Calculated properties

DFT-PBEsol predicts that Zr3Ni (P4/mmm) has a bulk modulus of 120 GPa.